{"formula": "AlB3P4", "sg": "P-6m2", "xc": "PBE+D3(BJ)", "electron effective mass [m_e]": 0.31}
{"formula": "WSiGe2", "sg": "P-4m2", "xc": "DFT (PBEsol)", "density of states within about 0.2 eV of the Fermi energy [states/eV per atom]": 1.002, "mean magnitude of the group velocity on the Fermi surface [10⁵ m/s]": 3.056, "directionally averaged bare plasma frequency [eV]": 3.773, "basal-plane Drude plasma energy ħω_p [eV]": 3.876, "bare c-axis plasma frequency ωp,c [eV]": 3.556, "directionally averaged resistivity–mean free path product [10⁻¹⁶ Ω m²]": 12.15}
{"formula": "ScNa3F6", "sg": "Fm-3m, no. 225", "xc": "HSEsol", "calculated direct band gap [eV]": 7.804}
{"formula": "HfLi2O3", "sg": "C2/m, no. 12", "case": "+3% (001) biaxial strain", "xc": "PET-OMAD-S (machine-learned potential)", "strain energy Es [meV atom⁻¹]": 17.71, "half-trace of the in-plane stress tensor (compression negative) [GPa]": 8.425}
{"formula": "TiZrHf2Si4", "sg": "Pm, no. 6", "case": "+1.5% (100) biaxial strain", "xc": "DFT (PBE)", "density of states within about 0.2 eV of the Fermi energy [states/eV per atom]": 0.249}
{"formula": "In3Mg", "sg": "P4/mmm, no. 123", "case": "relaxed from P4/mmm", "xc": "DFT (PBEsol)", "density of states within about 0.2 eV of the Fermi energy [states/eV per atom]": 0.468}
{"formula": "AgYF4", "sg": "R-3m, no. 166", "case": "same cell size and shape as ScAgF4", "xc": "mBJ", "calculated energy gap [eV]": 4.87}
{"formula": "MoW3O12", "sg": "P4, no. 75", "case": "+2% (001) biaxial strain", "xc": "HSE06@PBE", "calculated energy gap [eV]": 1.81}
{"formula": "Mo3HfN4", "sg": "P4/mmm, no. 123", "xc": "SevenNet-l3i5 (machine-learned potential)", "remark": "without LO-TO splitting", "highest phonon wavenumber at q = 0 (without LO–TO splitting) [cm^-1]": 569}
{"formula": "AlB4N5", "sg": "R3m, no. 160", "case": "+2% biaxial strain in (10-10), no Poisson relaxation", "xc": "GFN1-xTB (tight binding)", "electron effective mass [m_e]": 2.48}
{"formula": "W2Se3Te", "case": "sheet, +0.8% biaxial strain in its plane", "xc": "r²SCAN+SOC", "remark": "doubtful", "ionization energy [eV]": 4.72}
{"formula": "MoWN2", "sg": "P-3m1, no. 164", "xc": "PET-OMat-S (machine-learned potential)", "bulk modulus B [GPa]": 366}
{"formula": "AlAgNiRu", "sg": "F-43m, no. 216", "xc": "DFT (PBE)", "density ρ [g/cm3]": 8.670, "average nearest-neighbor distance [Å]": 2.636, "a-axis lattice constant [Å]": 6.089, "⟨dNN⟩ (Ni site, 8-fold coordination) [Å]": 2.636}
{"formula": "Co4SiGe3", "sg": "Cm, no. 8", "xc": "r²SCAN+rVV10", "calculated energy gap [eV]": 0.00}
{"formula": "Mg4CuGaO6", "sg": "P2/m", "xc": "SevenNet-l3i5 (machine-learned potential)", "remark": "without LO-TO splitting", "highest phonon wavenumber at q = 0 (without LO–TO splitting) [cm^-1]": 583}
{"formula": "Cu2CdSnO4", "sg": "P-31m", "xc": "MACE-MPA-0 (machine-learned potential)", "bulk modulus B [GPa]": 105}